[PBEsol] IrCo4 (space group I4/mmm), (101) surface, 7.6 Å film: work function = 4.62 eV
[BLYP] Ni2LaSbN (space group Cmcm), (100) slab, 5.6 Å film: work function = 3.42 eV
[HSE06] In2Au5 (space group C2/c), (001) slab, 11.3 Å film: work function = 4.34 eV
[HLE17] MoW2Ta (space group F-43m), (110) slab, 11.2 Å film: work function = 4.97 eV
[r2SCAN] InCuRhNb (space group F-43m), (110) slab, 8.9 Å film: work function = 4.37 eV
[r2SCAN] Mn3Ta2Hf (space group P4/mmm), (110) slab, 6.5 Å film: work function = 4.58 eV
[HSE06] Mg4La2PtCu (space group Amm2), (010) surface, 4.3 Å film: work function = 2.76 eV
[HISS] Al3CoNb2, slab cut parallel to the (10-10) plane, about 13 Å thick (on the ordered crystal's own axes), with Ru for the outermost Al: work function = 4.36 eV
[HSE06] La6RuSn2 (space group P-62m), (10-10) surface, 21.8 Å film: work function = 2.40 eV
[HSE06] Rh2Cr (space group Cmcm), (010) slab, 20.5 Å film: work function = 4.85 eV
[HSE06] CrV2MoN4 (space group P3m1), (11-20) surface, 6.8 Å film: work function = 4.07 eV
[HSE06] La2Pd3Zn6 (space group P-62m), (10-10) surface, 13.2 Å film: work function = 3.52 eV
[PBEsol] NiMg2Si (space group P63/mmc), (11-20) slab, 4.1 Å film: work function = 3.86 eV
[mBEEF] ZnCuIrSr (space group R3m), (11-20) slab, 4.3 Å film: work function = 3.80 eV
[rev-vdW-DF2] NbTe2 (space group P63/mmc), sheet, 1 layer: work function = 4.85 eV
[vdW-DF2] AlPtHf (space group P-62m), (10-10) slab, 6.1 Å film: work function = 4.31 eV